TaTiHf3NbSi4 [Pm]; r²SCAN; mean distance from Nb to its 6 nearest neighbours: 2.685 Å; mean distance from Hf to its 6 nearest neighbours: 2.719 Å
ZnTlAlSeTe3 [P1]; HSE12; computed band gap: 1.34 eV
CuAl2-type Ta2Ni, -3% biaxial strain parallel to (001); r2SCAN+SOC; computed band gap: 0.00 eV [experiment: unstrained Ta2Ni (C16, I4/mcm): band gap 0 eV (a metal, no gap)]
MgRh5 [R32]; HSE; computed band gap: 0.00 eV
CdI2-type HfS2, sheared by +1.2% between the [1-100] and [11-20] axes; PET-OMat-S+D3(BJ) (machine-learned potential); energy relative to the unstrained cell: 0.526 meV/atom; shear stress: 0.654 GPa
Heusler Co2MnGa, under uniaxial strain of +0.8% in the [110] direction; GGA-PBEsol; lowest optical phonon at the zone centre (negative if imaginary): 228.4 cm⁻¹
WC-type HfS, -1.2% biaxial strain parallel to (11-20); BLYP; volume: 17.9 Å³/atom
InAl2PAs2 [Imm2]; r²SCAN (remark: without LO-TO splitting); highest zone-center phonon: 430 cm-1
Zn2STe [P3m1], under uniaxial strain of +1% in the [11-20] direction; GW (G0W0@HSE06); computed smallest direct gap: 1.717 eV
Sr2CN2F2 [P-3m1]; r²SCAN; volume: 16.8 Å³/atom
Li2BeSnSe4 [I-4]; r2SCAN+D3(BJ) (remark: doubtful: it includes the strain energy of another functional's geometry); formation energy: -0.97 eV/atom
Cs2Na2PoTe [Imma]; GGA-PBEsol; mean electronic relative permittivity: 4.734; long-wavelength refractive index (mean over directions): 2.176
Ag2ZnPbTe4 [I-42m], at 4 gigapascals; HSE; density of states within about 0.2 eV of the Fermi level: 0.071 states/eV per atom
Ir3In2Al [P4/mmm]; TM; density of states within about 0.2 eV of the Fermi level: 0.321 states/eV per atom
InAu2ZnAl [P3m1]; r²SCAN; volume: 19.3 Å³/atom
RbAg3Te2 [P-3m1], +1.6% biaxial strain parallel to (0001); r²SCAN (remark: without LO-TO splitting); highest zone-center phonon: 221 cm-1
W3Fe [Fm-3m]; r²SCAN (remark: not the ground state); formation energy: 0.20 eV/atom
ZrAl2Si2 [P-3m1]; GGA-PBEsol; computed band gap: 0.00 eV
Na2HgSnCl6 [R3]; GGA-PBEsol; bulk modulus: 28 GPa
GeSiCSn [P-4m2]; r2SCAN+rVV10; density of states within about 0.2 eV of the Fermi level: 0.191 states/eV per atom
Li4RaSb2 [R-3m], +1% biaxial strain in the (0001) plane; GGA-PBEsol (remark: without LO-TO splitting); highest zone-center phonon: 351 cm-1
AlB4N5 [I-4m2], at 7.5 gigapascals; r²SCAN; lattice constant a: 2.625 Å; lattice constant c: 19.02 Å; density: 3.554 g/cm³; mean distance to the nearest neighbour: 1.601 Å; shortest distance from N to its first shell of neighbours: 1.577 Å; longest distance from N to its first shell of neighbours: 1.586 Å
MoN2 [P-6m2], at 8 gigapascals; HSE; computed band gap: 1.35 eV
Ca3NiAl3Si2 [P-62m]; OFR2; formation energy: -0.48 eV/atom
Rh6ZnGaSn4 [P6/mmm]; HSE; lowest optical phonon at the zone centre (negative if imaginary): -92.70 cm⁻¹
Pt2Si [I4/mmm], +1.2% biaxial strain parallel to (100); MS1; density of states within about 0.2 eV of the Fermi level: 0.242 states/eV per atom; mean Fermi velocity: 10.69 10⁵ m/s; energy relative to the unstrained cell: 3.813 meV/atom; mean in-plane stress, positive in tension: 3.142 GPa
Rb2KAlF6 [P-3m1]; HSE; formation energy: -3.24 eV/atom
HfGeN2O [I4mm]; SevenNet-0 (machine-learned potential); shear modulus (Hill average): 38.17 GPa; Young's modulus (Hill average): 104.7 GPa; elastic constant C11: 165.1 GPa; elastic constant C12: 128.7 GPa; elastic constant C13: 99.49 GPa; elastic constant C33: 243.8 GPa
PbB2SnO6 [R-3], under uniaxial strain of +1% in the [0001] direction; GGA-PBEsol; lowest optical phonon at the zone centre (negative if imaginary): 82.41 cm⁻¹; mean electronic relative permittivity: 4.035; long-wavelength refractive index (mean over directions): 2.009; birefringence (extraordinary less ordinary index): -0.097
Mg2Hg3STe4 [R3m]; PET-OMat-S (machine-learned potential); elastic constant C44: 7.71 GPa; Poisson's ratio (Hill average): 0.373; longitudinal speed of sound in a polycrystal: 2.873 km/s; transverse speed of sound in a polycrystal: 1.292 km/s; elastic Debye temperature: 134.1 K
Ag2GeS2Te [Imm2]; r²SCAN; computed band gap: 0.41 eV
Sc3CoNiPt [I4/mmm]; GGA-PBEsol; computed band gap: 0.00 eV